[r2SCAN+U] CsFeO in I4/mmm: mass density = 4.26 g/cc
[PBE] Dy5Ge3As in P63/mcm: formation enthalpy = -0.92 eV/atom
[r2SCAN+rVV10] CaTa2O5Cl2 in I4/mmm: mass density = 5.46 g/cc, decomposition energy ΔEd (compound minus competing phases) = 119 meV atom⁻¹, E_coh = 6.49 eV/atom
[PBE] Be4BO4N in Cmc21: V/N = 6.8 Å3/atom
[LDA] Ti2Re4Fe7 intermetallic in R-3m (remark: the magnetic order is undecided): maximum magnetic moment on an individual atom = 0.60 Bohr magnetons, magnetic polarization J = 0.28 T, absolute value of the spin polarization at EF = 43 %, magnetic energy difference ΔE = E_other − EFM (lowest-energy other order) = 3 meV per magnetic atom
[r²SCAN] sodium holmium silicide Na2HoSi2 in I4/mmm: mass density = 4.02 g/cc, decomposition energy ΔEd (compound minus competing phases) = 183 meV atom⁻¹, density of states at the Fermi level = 0.43 per eV per atom
[r²SCAN] lutetium copper sulfide LuCu3S3 in Cmc21: formation enthalpy = -0.93 eV/atom
[r²SCAN] CaPd3Ga2 intermetallic in P6/mmm: V/N = 17.8 Å3/atom